First-principles data

Compound	System	Method	Remark	Bader charge of the reacting Si atom at the transition state [e]	Bader charge of the reacting O atom at the transition state [e]	Bader charge of the reacting Hf atom at the transition state [e]	Bader charge of the reacting N atom at the transition state [e]
amorphous SiO₂ surface with an OH density of 4.1 nm⁻²	reaction [CH3O3S]* + HfCp(NMe2)3 → NMe2* + [CH3O3S]Hf(C5H5)(NMe2)2 (HfCp(NMe2)3 = (cyclopentadienyl)tris(dimethylamido)hafnium) at a full inhibitor layer of methanesulfonic acid (bound by MeSO3H + OH* → CH3SO3* + H2O; 3.4 per nm²), less one molecule per cell,, 1.45 nm² cell	r2SCAN+rVV10	one patch of a glass that a learned potential made; the slab has a lower form	3.25	-1.44	2.42	-1.46